Computed values

We ran BEEF-vdW on HfLi2BaSe3S [Cm, no. 8] and found that its E_form is -1.54 eV/atom.

We ran r2SCAN+SOC on BaCaAg4Sn4 [Cmmm] and found that its E_form is -0.36 eV/atom.

When WNbHfC2 [R3m, no. 160] is calculated with N12, the E_form is -0.58 eV/atom.

When In2Pd [Fm-3m, no. 225] is calculated with TM, the E_form is -0.38 eV/atom.

When SrMgAg [I4/mmm] is calculated with PBEsol, the E_form is -0.22 eV/atom.

When GaKSe2 [I-42d, no. 122] is calculated with LAK, the E_form is -1.09 eV/atom.

We ran PET-OMat-S (machine-learned potential) on InGeGaTe3 [I4mm] and found that its E_form is -0.19 eV/atom.

When Mo2CrLi3O6 [C2/m, no. 12] is calculated with r²SCAN (remark: not the ground state; doubtful), the E_form is -2.09 eV/atom.

When GaLuRb2Br6 [R-3, no. 148] is calculated with LDA, the E_form is -1.82 eV/atom.

When Al4NAs2Sb [I-4, no. 82] is calculated with HSE06, the E_form is -0.53 eV/atom.

When Mg3LiSc8 [Cm, no. 8] is calculated with SevenNet-l3i5 (machine-learned potential), the E_form is 0.00 eV/atom.

We ran LDA on AuCsS3 [C2/c, no. 15] (remark: doubtful: it includes the strain energy of another functional's geometry) and found that its E_form is -0.52 eV/atom.

We ran SCAN+rVV10 on YLa3O4F4 [I4mm, no. 107] and found that its E_form is -4.27 eV/atom.

We ran PET-MAD-S 1.6 (machine-learned potential) on RaNa4P2 [R-3m, no. 166] and found that its E_form is -0.62 eV/atom.

When Sb2N4Se3S [Cm] is calculated with rVV10, the E_form is -0.08 eV/atom.

We ran PET-OMat-S+D3(BJ) (machine-learned potential) on Zn2Cl3Br [Pmm2, no. 25] and found that its E_form is -1.30 eV/atom.